First-principles data

Q: What does BEEF-vdW give for Cr3Se4 in R-3, no. 148 (remark: doubtful: the average over energy may be far from the value at the Fermi level itself, and can even change the other way)?
A: The density of states N(E) averaged over approximately E_F ± 0.4 eV is 0.762 states/eV per atom.

Task: estimate the DFT (PBEsol) result for Nb9AsO25 in P4/n, no. 85 (-3% uniaxial strain along [110]) (remark: doubtful).
Answer: m_e* 0.91 m_0

Q: What does GFN1-xTB (tight binding) give for Ge6SiC in P3m1 (-1.2% biaxial strain in the (0001) plane)?
A: The density of states N(E) averaged over approximately E_F ± 0.2 eV is 0.127 states/eV per atom, the strain energy per atom is 3.241 meV atom⁻¹ and the mean in-plane stress (negative in compression) is -2.079 GPa.

Task: estimate the PET-OMat-S (machine-learned potential) result for CoNi2Pd2Cu3 in P4mm (remark: without LO-TO splitting).
Answer: top zone-centre optical mode 256 cm-1

Q: What does vdW-DF3-opt1 give for Hf4ZrSSe9 in P3m1 (remark: doubtful: the gap is so narrow that the bands may be inverted)?
A: The m_h* (harmonic average over directions) is 0.257 m_0.

Q: What does mBEEF give for ZnCdBeSe3 in Imm2, no. 44?
A: The average volume per atom is 22.8 Å³ per atom.

Task: estimate the DFT (r2SCAN) result for Ca2TiO4 in P4122.
Answer: m_e* 1.44 m_0

Q: What does DFT (r2SCAN) give for Si2GeC3 in Cm, no. 8 (+1.6% biaxial strain in the (100) plane) (remark: doubtful)?
A: The strain energy per atom is 9.530 meV atom⁻¹.